First-principles data

compound	theory	remark	hopping barrier along the easiest diffusion direction [eV]
single W adatom on monolayer h-BN under 1.5% of biaxial tension	DFT (PBEsol)	the same calculation in r2SCAN+rVV10 missed its lab check on barriers; a closer site of lower spin may have been missed; functionals disagree on its spin	0.045